{"compound": "HoCuP2", "space_group": "P4/nmm", "method": "DFT-r2SCAN", "ħω_p (intraband, unscreened) [eV]": 5.27, "smallest eigenvalue of the unscreened plasma frequency tensor [eV]": 1.23, "lowest plasmon frequency [eV]": 18.10, "solar absorptance of an opaque sample [%]": 47, "visible light transmission (VLT) through a 10 nm film [%]": 37, "width of the hyperbolic region [eV]": 1.06}
{"compound": "tetragonal AsBaCa", "space_group": "I4/mmm, tetragonal", "method": "r2SCAN+rVV10", "Re(ε) at 633 nm": 8.3, "imaginary relative permittivity (2nk) at 633 nm": 4.1}
{"compound": "monoclinic Cs2Nb2O7Ra", "space_group": "C2/m, monoclinic", "method": "DFT-r2SCAN", "mean net atomic charge of Cs from Bader analysis [e]": 0.85, "mean net atomic charge of Ra from Bader analysis [e]": 1.62, "mean net atomic charge of Nb from Bader analysis [e]": 2.79, "mean net atomic charge of O from Bader analysis [e]": -1.27}
{"compound": "cubic InMg8Sn4", "space_group": "Pm-3m, cubic", "method": "DFT-r2SCAN", "abs. cross section per particle volume (small sphere in water, 400–700 nm) [μm²/μm³]": 7.9, "abs. cross section per particle volume (small sphere in water, 700–1350 nm) [μm²/μm³]": 5.3}